4H-silicon carbide (#186), O(C)-O(C), 4H polytype, charge +1, spin 1/2, on the hexagonal site of C and the hexagonal site of C, about C1 symmetry, nucleus: Si with 1 O at 1.68 Å, 2 C at 1.87 to 1.88 Å and 1 Si at 2.36 Å, 3.06 Å from the atom with the most spin by DD-PBE0 on HSE06 geometries (remark: this charge is never the stable one; the isotropic part lacks core polarization) → ²⁹Si isotropic hyperfine coupling constant -51.0 MHz, ²⁹Si anisotropic hyperfine parameter b (with A∥ = a + 2b) -9.40 MHz
diamond cubic silicon (#227), Nbᵢ center, charge 0, spin 1/2, about C3v symmetry, nucleus: Si with 4 Si at 2.31 to 2.35 Å, 4.84 Å from the atom with the most spin by PBEsol on HSE06 geometries (remark: sensitive to the k-mesh; the isotropic part lacks core polarization) → ²⁹Si isotropic hyperfine coupling constant -35.2 MHz, ²⁹Si anisotropic hyperfine parameter b (with A∥ = a + 2b) -4.06 MHz
beta-silicon nitride, Al(Si)-C(N), charge +1, spin 1/2, on the N site with 3 Si at a mean 1.73 Å, about C1 symmetry, nucleus: Si with 4 N at 1.70 to 1.90 Å, 2.72 Å from the atom with the most spin by DD-PBE0 on HSE06 geometries (remark: the isotropic part lacks core polarization) → ²⁹Si isotropic hyperfine coupling constant -15.2 MHz, ²⁹Si anisotropic hyperfine parameter b (with A∥ = a + 2b) -1.95 MHz